| Formula | Symmetry | Case | Functional | Result |
|---|---|---|---|---|
| BaMgC2N4 | No. 166 | - | DFT-PBEsol | static ε_r 15.7 |
| In2Ga2SeTe3 | No. 160 | -1.2% biaxial strain in the (0001) plane | SevenNet-l3i5 (machine-learned potential) | atomic volume 27.3 Å^3/atom |
| In2GaAlP4 | R3m | -0.8% biaxial strain in the (0001) plane | DFT (r2SCAN) | atomic volume 22.7 Å^3/atom |
| ScNiBi2 | P4/nmm | at 1.5 GPa | DFT-PBEsol | atomic volume 21.2 Å^3/atom |